Q: What does PBEsol give for hexagonal ordered In1.5Al0.5O3 (space group P-6m2, No. 187)?
A: The c33 is 254.5 GPa, the c44 is 72.44 GPa, the Poisson's ratio (Hill) is 0.341, the isotropic aggregate VP is 6.355 km s⁻¹, the transverse acoustic velocity vT in polycrystalline form is 3.123 km s⁻¹ and the ΘD (elastic) is 453.2 K.

Task: estimate the vdW-DF-cx result for Se-site Cl in rhombohedral Y2PdSe (space group R-3m, No. 166) (1 in 7) (remark: doubtful: it includes the strain energy of another functional's geometry).
Answer: ΔE_sub -0.04 eV

Q: What does HSE06 give for neutral Li on the Cd site in tetragonal RbLiCdS2 (space group I-4m2, No. 119) (25-atom cell) (remark: doubtful: the moment doesn't fit the electron count, so bands are partly filled on this k-mesh)?
A: The calculated widest DOS gap near the Fermi level EF is 3.193 eV, the calculated HOMO-LUMO energy gap ΔEHL is 0.000 eV, the M_tot per cell is 0.748 μB and the maximum site-projected spin moment is 0.057 μB.

Task: estimate the PBEsol result for tetragonal MnAu2Ag (space group I-4m2, No. 119).
Answer: V/N 16.2 Å^3/atom